Computed values

AM05 predicts that tetragonal Pd$_{5}$MgAs in P4/mmm, no. 123 has a near-Fermi-level density of states (DOS, window half-width ≈ 0.2 eV) of 0.354 states/eV per atom.